First-principles data

crystal & symmetry & case & method & remark & result \\
\hline
Sr2MnO3F & P4/nmm & (100) surface, 9.5 Å film & PBEsol+DMFT & not the ground state & long-time d-shell moment in the paramagnet (maximum over sites) 3.885 μB; largest instantaneous d-electron local moment 3.974 μB \\
NaMg$_{2}$AlS$_{4}$(100) surface & I$\bar{4}$2m & 12.0 Å film & WC & - & electron affinity χ 3.60 eV \\
Ni$_{4}$Au$_{3}$(100) surface & I4/mmm & 5.5 Å film & BEEF-vdW & - & DOS within ~0.2 eV of E$_{F}$ 1.554 states/eV per atom; spin polarisation near the Fermi level -75.47 %; max. atomic spin moment m$_{s}$ 0.679 μB \\
Ca3MnGa3Ge2 & P-62m & - & GGA-PBEsol & - & lowest Γ-point phonon frequency excluding acoustic modes (imaginary reported as negative) 99.54 cm-1 \\
CaCu$_{2}$Al(11$\bar{2}$0) surface & R3m & 10.4 Å film & rev-vdW-DF2 & - & DOS within ~0.2 eV of E$_{F}$ 0.555 states/eV per atom \\
Nb$_{3}$Te$_{4}$ & P6$_{3}$/m & Na substitutional on Nb (Na$_{\mathrm{Nb}}$), 1 in 18 & GGA-PBEsol & - & DOS within ~0.4 eV of E$_{F}$ 0.433 states/eV per atom \\
PdWP2 & P63/mmc & C substituting for P, 1 in 16 & PET-MAD-S 1.6 (machine-learned potential) & - & substitution energy E$_{sub}$ 2.28 eV \\
MoNiCu$_{2}$ & P4mm & Co substitutional on Ni (Co$_{\mathrm{Ni}}$), 1 in 8 & r²SCAN & - & substitution energy E$_{sub}$ 0.33 eV \\